Calculated properties

With r2SCAN+rVV10, we obtain for C16H16NOP [P21] a principal EFG component Vzz at the N site of -5.76 ×10²¹ V/m², a ηQ(N) of 0.09, a N quadrupolar coupling magnitude of 2.85 MHz and a highest-frequency N NQR line of 2.20 MHz.
Calculations on Eu₂LuS₃ [P3̄m1] with DFT-HSE06 yield a theoretical band gap Eg of 0.00 eV.